We ran hybrid DFT (HSE06) on NiMn₅S₈ (nickel manganese sulfide) (space group F4̄3m) and found that its computed energy gap for one spin direction is 1.88 eV. We ran r²SCAN+rVV10 on C24H22Cl2CoN6O2 (space group P-1) and found that its energy above hull (E_hull) is 202 meV atom⁻¹, its cohesion energy is 5.04 eV per atom and its D_calc is 1.61 g cm⁻³.